| compound | symmetry | case | method | cleavage stress σ at an opening of 0.15 Å (unrelaxed) [GPa] | cleavage stress σ at an opening of 0.3 Å (unrelaxed) [GPa] | cleavage stress σ at an opening of 0.45 Å (unrelaxed) [GPa] | cleavage stress σ at an opening of 0.6 Å (unrelaxed) [GPa] | cleavage stress σ at an opening of 0.8 Å (unrelaxed) [GPa] | cleavage stress σ at an opening of 0.96 Å (unrelaxed) [GPa] |
|---|---|---|---|---|---|---|---|---|---|
| rhombohedral Sb2Te3 | R-3m | cleavage along the (0001) plane, tetradymite structure, cut between atomic planes 2.98 Å apart, with Te outermost on both sides | r2SCAN+rVV10 | 0.50 | 0.82 | 1.07 | 1.20 | 1.28 | 1.31 |